DFT results

With r2SCAN meta-GGA, we obtain for a (001)-oriented SrPrCuSe3 surface (Pnma) a surface energy of 0.56 J/m2.
Calculations on the (331) surface of ZrNiBi (F-43m) (no spin) with r2SCAN+rVV10 yield a surface energy of 1.16 J/m2.
Calculations on a (112)-oriented germanium ditelluride surface (I4/mcm) with r2SCAN+rVV10 (remark: perhaps lowered by a distortion) yield a surface energy of 0.13 J/m2.
With r2SCAN+U+rVV10, we obtain for a (001)-oriented MgW2O6 surface (Pmn21) a surface energy of 1.25 J/m2.
With r2SCAN meta-GGA, we obtain for a (112)-oriented La16IrSi11 surface (P-4) a surface energy of 0.96 J/m2.
With r2SCAN meta-GGA, we obtain for a (001)-oriented Ta2Ni3 surface (P4/nmm) (treated as non-magnetic) a surface energy of 2.59 J/m2.
With r2SCAN meta-GGA, we obtain for the (11-2) surface of Ca2CrTaO6 (P21/c) a surface energy of 1.57 J/m2.
With r2SCAN meta-GGA, we obtain for a (100)-oriented Sr2Nb5O9 surface (P4/mmm) a surface energy of 1.33 J/m2.
With r2SCAN meta-GGA, we obtain for a (100)-oriented SrLa2Sc2O7 surface (I4/mmm) a surface energy of 1.06 J/m2.
With r2SCAN meta-GGA, we obtain for a (0001)-oriented Ta4SiC2 surface (P63/mmc) a surface energy of 2.90 J/m2.
With r2SCAN meta-GGA, we obtain for a (010)-oriented AlIrO4 surface (Cmmm) a surface energy of 0.92 J/m2.
With r2SCAN meta-GGA, we obtain for a (21-31)-oriented LaPd3Pt2 surface (P6/mmm) a surface energy of 1.55 J/m2.